reaction Ti(N(CH3)2)2Cl2* → Ti(N(CH3)2)2Cl* + Cl* on Si-terminated C54-TiSi2(111) precovered with 8.8 Cl per nm², 1.36 nm² cell
functional: harmonic transition-state theory on rev-vdW-DF2
remark: this method missed its lab check on clean surfaces' barriers; the surface itself rearranges; the layer rearranges into a lower form than its reference; the barrier may be too high, as the path starts above the reactants' lowest state; the saddle has no imaginary mode on a rigid slab; counts from the reactant's rearranged layer; the top may be too high, as its layer is in a higher form than the reactant's; the search may have missed a lower arrangement of the layer; may include a further rebuilding of the surface; may be too fast, as any rise to the separated fragments isn't counted
log10 of the forward rate constant in s⁻¹ (200 °C): -8.4
log10 of the forward rate constant in s⁻¹ (300 °C): -5.1
log10 of the forward rate constant in s⁻¹ (400 °C): -2.7

a-InGaO (In:Ga = 1:1), In atom (with a share of the trapped electrons; neighbours O at 2.14, 2.23 and 2.24 Å; nearest metal In at 2.93 Å; 2.0 Å from the defect) at an O vacancy with one H 3.7 Å away (charge -1; as H on metal; the missing O was bonded to 1 In and 2 Ga; the metals nearest to the vacant site are In at 1.5 Å, In at 2.0 Å, In at 2.4 Å, In at 3.3 Å and Ga at 3.3 Å)
functional: LAK ΔSCF on r2SCAN geometries
remark: not checked against measurements; a learned potential made the glass; it may ionize in a larger cell; metals trap two of the electrons, and in HSE06 such forms are almost never as stable as charge +1; without the cell's charged background, about 0.2 eV higher per unit of positive charge
core-level In 3d binding-energy shift (relative to its element's mean in the defect-free film): -0.65 eV

single indium vacancy near the interface of fully strained In0.5Ga0.5As on (001)-oriented InP, 5.1 Å into the In0.5Ga0.5As from interface 1, at a site bonded to 4 As
functional: HSE06
remark: one site in one model; the defect moves or rebonds away from this site
net spin moment (charge state 0): 1 μB
shortest distance across the vacancy, As-As (charge state 0): 2.48 Å
largest Hirshfeld spin of one atom, on Ga (charge state 0): 0.20 μB

[Zr(C6H12NO3)(OH)(H2O)](aq), octahedral, singlet, ligand bound by 3 alcohol O and 1 amine N; ligand, in any protonation state: triethanolamine
functional: B3LYP-D4/C-PCM with 12 explicit outer waters
mean bond length from Zr to the ligand's alcohol O: 2.060 Å
mean bond length from Zr to the ligand's amine N: 2.568 Å
mean bond length from Zr to hydroxide: 2.033 Å
mean bond length from Zr to water: 2.275 Å
number of hydrogen bonds donated to the outer waters: 3
number of hydrogen bonds accepted from the outer waters: 7

gallium(III) phosphide, selenium substitutional on phosphorus, charge +1, atom: Ga with 3 P at 2.34 Å and 1 Se at 2.52 Å, 2.5 Å from the defect
functional: r2SCAN ΔSCF
remark: such values missed their lab check, which had only other elements; one k-point can split like atoms by about 0.3 eV
core-level Ga 2p binding-energy shift (relative to the perfect crystal): 0.62 eV
initial-state part of the Ga 2p shift (relative to the perfect crystal): 0.59 eV
final-state (screening) part of the Ga 2p shift (relative to the perfect crystal): 0.03 eV

thermal ALD of rhodium films on Rh(111) from Rh(CH2CHCH2)(CO)2, with (CH3)3CNH2 as the second reactant, doses: 10 Pa for 2 s then 100 Pa for 10 s, with 5 s purges
functional: a mean-field microkinetic model on r2SCAN+rVV10//rev-vdW-DF2 (worse than guessing on published processes)
remark: this model missed its lab check; the model has no sink for the precursor's carbon, so any that stays limits growth; the slab's lower magnetic state isn't used; unlimited, CVD-like growth from an endless supply of gas, with solid C favoured; not yet steady
net Rh growth per cycle (300 °C): 4.7 atoms/nm²

amorphous InGaZnO4 with 6.9 OH per nm², band of the twist of SiH2 bonded to two O (mixed with the bend of OH bonded to two Zn; one mode per cell) at the reacting site after the step O-H* + O-SiH2(NHtBu)* → (O)2SiH2* + tBuNH2 (earlier: SiH2(NHtBu)2 binds at O-H and loses NHtBu as tBuNH2), 1.2 nm² cell
functional: r2SCAN+rVV10
remark: not checked against measurements; one small patch, and a learned potential made the glass; the product may have lower forms
infrared intensity (per cell, field normal to the surface): 4.2 km/mol

SiH3Cl* ⟶ SiH3* + Cl* on a 17.7 nm⁻² Pt-precovered, Si-terminated PtSi(011) surface (b < a < c), 1.58 nm² cell
functional: optB88-vdW//rev-vdW-DF2
remark: the same calculation in rev-vdW-DF2 missed its lab check on clean surfaces' barriers; a bond is so stretched that an adsorbate may be little more than its pieces; the path may rise further; only an estimate, as no saddle converged; further bonds break past the saddle; the top lies below the separated reactants or products
reverse activation barrier from the separately adsorbed products: 1.08 eV